r²SCAN gives Sn4Rh6B(0001) (space group P63/mmc, no. 194) (top layer 3 Rh, then Sn and, on the other side, top layer 2 Sn, then 3 Rh) a surface energy averaged over both terminations of 1.55 J m⁻² and a directionally averaged mean tensile surface stress f of 1.4 N/m.
r2SCAN with HSE06 band edges predicts that S vacancy in MgZn3S4 (space group I-42m) has an E_ZPL (electron capture, initial charge +1) of 2.02 eV, a relaxation energy E_rel (electron capture, initial charge +1) of 1.11 eV, a ⟨ħω⟩ (e⁻ capture, initial q = +1) of 18 meV, a Huang–Rhys factor S (lower bound, electron capture, q = +1) of 62.4, a configuration-coordinate crossing-point barrier for electron capture by the +1 charge state of 0.19 eV and a free-to-bound emission peak (radiative electron capture, initial q = +1) of 0.92 eV.